Calculated properties

| Formula | System | Theory | Remark | e²Qq/h of ¹¹⁵In [MHz] | Voronoi spin population of the atom [electrons] |
|---|---|---|---|---|---|
| bixbyite In2O3 | substitutional beryllium impurity at the indium site, charge +1, spin 1, on the In site with 6 O at a mean 2.19 Å, about C1 symmetry, nucleus: In with 6 O at 2.12 to 2.27 Å, 2.23 Å from the atom with the most spin | DD-PBE0 on HSE06 geometries | a lower, rearranged state exists | 129 | -0.006 |